First-principles data

crystal  space group  system  functional  result
monoclinic GeSiTi  C2/c  (001) biaxial strain, ε = -0.8%  DFT (PBE)  density of electronic states g(E) within roughly 0.2 eV on either side of the Fermi level 0.361 states/eV per atom
tetragonal Li2PbSn  P4/mmm  -  DFT (PBE)  ΔHf -0.30 eV per atom
cubic Cl6Cs4Zn  Im-3m  at a pressure of 4.5 GPa  DFT (PBEsol)  lowest optical phonon frequency at Γ (imaginary shown as negative) 13.12 cm^-1; mean clamped-ion dielectric constant 2.842
AlB5N3P3  Amm2  -  PBE+D3(BJ)  ΔHf -0.17 eV per atom